First-principles data

SnSi3 (P3m1), Sb substituting for Si (site 3 of 9), 1 in 27; r2SCAN+rVV10; DOS near E_F (about ±0.4 eV) 0.172 states/eV per atom
trigonal Al6CuPt3 (#156), neutral antisite Cu on the Al sublattice (CuAl) (site 5 of 6), 40-atom cell; HISS; DOS near E_F (about ±0.4 eV) 0.156 states/eV per atom
hexagonal Nb3S4 (#176), substitutional Sb impurity at the Nb site (SbNb), 1 in 12; DFT-LDA; DOS near E_F (about ±0.4 eV) 0.341 states/eV per atom
rhombohedral Hf6CN5 (#148), substitutional As impurity at the N site (AsN) (site 1 of 3), 1 in 20; r2SCAN+SOC; DOS near E_F (about ±0.4 eV) 0.208 states/eV per atom
rhombohedral Ga2InBAs4 (#160); r2SCAN meta-GGA; DOS near E_F (about ±0.4 eV) 0.037 states/eV per atom
tetragonal BiInCa2N (#123), neutral antisite Ca on the In sublattice (CaIn), 30-atom cell; DFT (PBEsol); DOS near E_F (about ±0.4 eV) 0.179 states/eV per atom
hexagonal InPd2Sb (#187), substitutional Ga impurity at the Sb site (GaSb), 1 in 8; HSEsol; DOS near E_F (about ±0.4 eV) 0.379 states/eV per atom
orthorhombic NiSi (nickel monosilicide) (#59), substitutional Sb impurity at the Si site (SbSi), 1 in 16; r2SCAN+SOC; DOS near E_F (about ±0.4 eV) 0.327 states/eV per atom
tetragonal NiPtCo2 (#139), neutral antisite Pt on the Co sublattice (PtCo), 36-atom cell; r2SCAN+rVV10; DOS near E_F (about ±0.4 eV) 0.800 states/eV per atom; spin polarisation of the electronic states near the Fermi level -64.32 %; total magnetization of the cell 44.07 μ_B; largest on-site spin moment 2.094 μ_B
cubic Zn6Fe (#225); r2SCAN meta-GGA; DOS near E_F (about ±0.4 eV) 0.300 states/eV per atom; spin polarisation of the electronic states near the Fermi level -1.49 %; largest on-site spin moment 2.052 μ_B
Ba4AuGa (P4/mmm), Y substituting for Ba (next to 5 Ba and 4 Ga), 1 in 16; HISS (remark: doubtful: this method may have relaxed the cell to another structure than the given one); DOS near E_F (about ±0.4 eV) 0.719 states/eV per atom
hexagonal SnFe3Hf2 (#194); r2SCAN+rVV10; DOS near E_F (about ±0.4 eV) 0.550 states/eV per atom; spin polarisation of the electronic states near the Fermi level -4.33 %; largest on-site spin moment 2.323 μ_B
tetragonal Pt2Ru (#139), neutral vacant Ru site (VRu), 27-atom cell; r2SCAN+SOC; DOS near E_F (about ±0.4 eV) 1.151 states/eV per atom
orthorhombic Ti3WO8 (#25), neutral vacant O site (VO) (site 4 of 6), 24-atom cell; HSE06 hybrid DFT (remark: doubtful: the average over energy may be far from the value at the Fermi level itself, and can even change the other way); DOS near E_F (about ±0.4 eV) 0.161 states/eV per atom
rhombohedral W3Ta4 (#166), substitutional Zr impurity at the Ta site (ZrTa) (next to 4 Ta and 4 W), 1 in 16; r2SCAN meta-GGA; DOS near E_F (about ±0.4 eV) 0.839 states/eV per atom
cubic RhNb3 (#225), neutral antisite Nb on the Rh sublattice (NbRh), 32-atom cell; r2SCAN meta-GGA; DOS near E_F (about ±0.4 eV) 0.677 states/eV per atom
Sc8C5 (C2/m), neutral C vacancy (site 2 of 3), 26-atom cell; DFT-LDA; DOS near E_F (about ±0.4 eV) 0.808 states/eV per atom
tetragonal AlRh4 (#87), substitutional Sn impurity at the Al site (SnAl), 16.7% Sn; optPBE-vdW; DOS near E_F (about ±0.4 eV) 0.999 states/eV per atom
Ruddlesden-Popper Fe2Sr3O6 (#139), substitutional Mn impurity at the Fe site (MnFe), 1 in 8; DFT (PBEsol) (remark: not the ground state); DOS near E_F (about ±0.4 eV) 0.411 states/eV per atom; spin polarisation of the electronic states near the Fermi level -55.72 %; total magnetization of the cell 31.18 μ_B; largest on-site spin moment 3.272 μ_B
tetragonal Pd4La2As3Te (#115), neutral vacant As site (VAs) (5-fold site), 30-atom cell; r2SCAN+SOC; DOS near E_F (about ±0.4 eV) 0.474 states/eV per atom
tetragonal Pt2Ir2La2P3 (#119), neutral vacant Pt site (VPt), 36-atom cell; HSE06 hybrid DFT; DOS near E_F (about ±0.4 eV) 0.256 states/eV per atom
monoclinic Sc3SbSe2 (#15), substitutional S impurity at the Se site (SSe) (site 1 of 2), 1 in 12; HSE06 hybrid DFT; DOS near E_F (about ±0.4 eV) 0.370 states/eV per atom
monoclinic Al7Co (#10), substitutional Ge impurity at the Al site (GeAl) (site 2 of 5), 7.14% Ge; r2SCAN meta-GGA; DOS near E_F (about ±0.4 eV) 0.408 states/eV per atom
cubic Au4SrSb (#216); HSE06 hybrid DFT; DOS near E_F (about ±0.4 eV) 0.282 states/eV per atom